{"compound": "gaseous VO(OMe)3", "system": "name: trimethoxooxovanadium", "method": "ωB97X-D3(BJ)", "center-to-ligand d_min(V–O) [angstrom]": 1.559, "longest center-to-ligand V–O distance [angstrom]": 1.755, "smallest O–V–O bond angle [degrees]": 108, "max. bond angle O-V-O [degrees]": 111}